Calculated properties

## yttrium gallium garnet (Y₃Ga₅O₁₂), Oᵢ center
r2SCAN with HSE06 band edges results
remark: further charges may be stable
emission FWHM at 300 K for hole capture in charge state -2: 0.73 eV

## BeAl₂SiN₄ (I4̄2m), Li_{Be} center
DD-RSH-CAM results
remark: further charges may be stable
(0/-) level relative to the valence band maximum: 1.62 eV
(0/-) level's depth below the conduction band minimum: 4.04 eV